Calculated properties

formula  case  functional  remark  peak total electron-impact ionisation cross-section [Å²]
gaseous AlMe(iBu)  name: isobutyl(methyl)aluminium  binary-encounter-Bethe (BEB) theory on Hartree-Fock orbitals with an ωB97M-V threshold  this method missed its lab check  17.4